Formula & Case & Theory & Remark & BE(C 1s) relative to E_vac of the surface prior to adsorption (single-line experimental calibration) [eV] \\
\hline
α-cristobalite SiO2(101) surface with 4.9 single silanol groups per nm² & C atom (in C9H23HfN2O; bonded to 3 H and C; one of 4 alike) of the adsorbed product of the step O-Hf(NEtMe)3* + iPrOH → O-Hf(NEtMe)2(OiPr)* + HNEtMe (earlier: Hf(NEtMe)4 binds at O-H and loses NEtMe as HNEtMe), surface coverage 0.61 nm⁻² & PBEsol ΔSCF on r2SCAN+rVV10 geometries & its lab check passed, but had no case like this; the product may have lower forms & 289.87 \\